Ag3Sc3TiSe8 (R-3m) by r2SCAN → mean Bader basin volume (Ag) 19.6 Å³, mean Bader basin volume (Sc) 10.8 Å³, mean Bader basin volume (Ti) 9.9 Å³, mean Bader basin volume (Se) 30.2 Å³
PbBiPuO6 (P-31c) by r2SCAN+U → mean Bader basin volume (Pb) 22.5 Å³, mean Bader basin volume (Bi) 18.9 Å³, mean Bader basin volume (Pu) 13.3 Å³, mean Bader basin volume (O) 15.5 Å³
orthorhombic barium tetratitanate (Pmmn) by r2SCAN → mean Bader basin volume (Ba) 24.6 Å³, mean Bader basin volume (Ti) 6.9 Å³, mean Bader basin volume (O) 13.6 Å³
orthorhombic Gd2GeO5 (Pnma) by r2SCAN → mean Bader basin volume (Gd) 14.5 Å³, mean Bader basin volume (Ge) 7.4 Å³, mean Bader basin volume (O) 14.5 Å³
SrAg12 (I4/mmm) by r2SCAN → mean Bader basin volume (Sr) 19.5 Å³, mean Bader basin volume (Ag) 19.4 Å³
GdAg2FeO4 (P-3m1) by r2SCAN+U → mean Bader basin volume (Ag) 21.6 Å³, mean Bader basin volume (Gd) 13.7 Å³, mean Bader basin volume (Fe) 9.0 Å³, mean Bader basin volume (O) 13.3 Å³
CaRh3Ge7 (R-3c) by r2SCAN → mean Bader basin volume (Ca) 12.8 Å³, mean Bader basin volume (Rh) 18.8 Å³, mean Bader basin volume (Ge) 16.5 Å³
rhombohedral Na2AgAcCl6 (sodium silver actinium chloride) (R3) by r2SCAN+rVV10 → mean Bader basin volume (Na) 9.0 Å³, mean Bader basin volume (Ag) 20.8 Å³, mean Bader basin volume (Ac) 25.1 Å³, mean Bader basin volume (Cl) 33.6 Å³
orthorhombic intermetallic ZnAl5 (Amm2) by r2SCAN → mean Bader basin volume (Zn) 16.9 Å³, mean Bader basin volume (Al) 15.6 Å³
monoclinic platinum pentafluoride (P21/c) by r2SCAN+rVV10 → mean Bader basin volume (Pt) 11.3 Å³, mean Bader basin volume (F) 12.8 Å³
La4As2N2Se (C2/m) by r2SCAN+rVV10 → mean Bader basin volume (La) 24.7 Å³, mean Bader basin volume (As) 37.6 Å³, mean Bader basin volume (N) 16.5 Å³, mean Bader basin volume (Se) 37.2 Å³
MgAg4Sb2 (R-3m) by r2SCAN → mean Bader basin volume (Mg) 7.5 Å³, mean Bader basin volume (Ag) 18.7 Å³, mean Bader basin volume (Sb) 32.3 Å³
orthorhombic Mg2Pd5Sb (magnesium palladium antimonide) (Pbam) by r2SCAN → mean Bader basin volume (Mg) 5.5 Å³, mean Bader basin volume (Pd) 19.6 Å³, mean Bader basin volume (Sb) 18.8 Å³
tetragonal intermetallic Sc3MgPd12 (P4/mmm) by r2SCAN → mean Bader basin volume (Sc) 9.8 Å³, mean Bader basin volume (Mg) 5.5 Å³, mean Bader basin volume (Pd) 17.8 Å³
LaRh4Zn8 (I4/mmm) by r2SCAN → mean Bader basin volume (La) 20.4 Å³, mean Bader basin volume (Rh) 18.3 Å³, mean Bader basin volume (Zn) 13.7 Å³
tetragonal Ti2CrSi2 (titanium chromium silicide) (P4/mbm) by r2SCAN → mean Bader basin volume (Ti) 10.3 Å³, mean Bader basin volume (Cr) 14.2 Å³, mean Bader basin volume (Si) 18.2 Å³